Computed values

Ba$_{3}$HfO$_{5}$ [#38] was studied in r2SCAN, where its mean atomic volume equals 18.0 Å³/atom.

Within r2SCAN+rVV10, the (11$\bar{1}$) AcTaO$_{4}$ surface [#13] is found to have a γ$_{surf}$ of 0.89 J m-2.

Within r2SCAN, Ni$_{2}$PtIrO$_{8}$ [#65] is found to have a calculated density of 8.60 g cm⁻³, a cohesive energy per atom of 4.58 eV atom⁻¹ and a density of states at the Fermi level of 0.242 per eV per atom.

SrGeSF [#166] was studied in r2SCAN, where its mean atomic volume equals 22.5 Å³/atom.

Within r2SCAN, the neutral B vacancy in Hf$_{2}$BC [#63] is found to have a change in net magnetic moment per vacancy of 0.00 Bohr magnetons.

Within r2SCAN+rVV10, the (11$\bar{2}$6) Sb(N$_{3}$)$_{3}$ surface [#148] is found to have a γ$_{surf}$ of 0.21 J m-2.

When Ag (Fm-3m) is measured, the work function is 4.6 eV ((100) face). the (100) Ag surface [#229] was studied in r2SCAN, where its vacuum work function equals 4.02 eV.

Within r2SCAN, MnPd5Cd4 [P4/mmm] is found to have a shear modulus of 50 GPa and a Young's modulus (Y) of 132 GPa.

Na$_{2}$Ti$_{4}$O$_{9}$ [#12] was studied in r2SCAN, where its calculated min. direct gap equals 3.52 eV.

The (10-13) surface of ScZrRe3Al [P63mc] was studied in PBEsol, where its γ$_{surf}$ equals 2.68 J m-2.

TlSbO2 [Cc] was studied in r2SCAN+rVV10, where its incompressibility equals 21 GPa.

Within r2SCAN, SrNd$_{2}$O$_{4}$ [#62] (elements: metals) is found to have a lowest antisite pair formation energy of 0.57 eV.

Within r2SCAN, Ti$_{7}$MoN$_{8}$ [#38] is found to have an incompressibility of 303 GPa.

Within PBEsol, InSbO$_{4}$ [#83] (face: (1 3 1)) is found to have an area fraction of {131} facets in the Wulff shape of 30 %.

the (11$\bar{2}$2) Sc$_{6}$InGa surface [#187] was studied in r2SCAN, where its γ$_{surf}$ equals 1.39 J m-2.

Li2NiZnAs2 [P-4m2] was studied in r2SCAN+rVV10, where its mean atomic volume equals 15.6 Å³/atom.